Calculated properties

## gaseous Et2S2, name: diethyl disulfide
binary-encounter-Bethe (BEB) theory on G0W0 levels//ωB97X-D3(BJ) results
remark: this method missed its lab check
maximum total electron ionization cross section σ_max: 20.2 Å²

## InAlP2 [P-4m2], interstitial W
r2SCAN with HSE06 band edges results
remark: a lower state may be missing; such peaks were too low in GaN
PL peak position for radiative hole capture by the 0 charge state: 1.07 eV

## [Ce(H2O)8]³⁺(aq) + C6H15NO3(aq) ⇌ [Ce(C6H15NO3)(H2O)5]³⁺(aq) + 3 H2O, ligand, in any protonation state: triethanolamine
LC-ωPBE-D3(BJ)/SMD//B3LYP-D4 with no outer waters results
remark: the same calculation in ωB97M-V/SMD missed its lab check; the method's mean absolute error on like measurements is 10.4 log units
log10 K_assoc at T = 25 °C: 8.3

## reaction in water in which ClO⁻ oxidizes the Si-H bond of SiH(GeH3)2-H (a molecular model of SiGe), 3 extra explicit H2O, [etchant] = 1 M, multistep oxidation pathway
ωB97M-V/SMD//B3LYP-D4 results
remark: this method missed its lab check; the change with temperature is unreliable; only the oxidant's O transfer was searched, and its Cl transfer may be much faster
Gibbs free energy barrier at 80 °C (largest rise from the reactants or any preceding minimum): 110.4 kJ/mol
lg(k/s⁻¹) per bond from Eyring theory at 80 °C and c(etchant) = 1 mol/L: -3.5